Within r²SCAN+rVV10, Pca2₁ HfO₂ with an uncompensated oxygen-vacancy concentration of 3.12% of the O sublattice (epitaxially constrained to the polar phase's 0% biaxially strained (111) plane, in its own most stable orientation, Hf₃₂O₆₂ cell) is found to have an average effective coordination number of Hf of 6.6, a mean bond distance of Hf to its bonded neighbours of 2.128 Å, an average effective coordination number of O of 3.4 and a mean bond distance of O to its bonded neighbours of 2.127 Å. monoclinic (P21/c) HfO2 with N on 3.12% of the anion sites and H on 3.12% of the anion sites (stress-free, Hf32O60N2H2 cell) was studied in r²SCAN+rVV10, where its average effective coordination number of Hf equals 6.7, its mean bond distance of Hf to its bonded neighbours equals 2.126 Å, its average effective coordination number of O equals 3.4, its mean bond distance of O to its bonded neighbours equals 2.126 Å, its average effective coordination number of N equals 4.0 and its mean bond distance of N to its bonded neighbours equals 2.133 Å.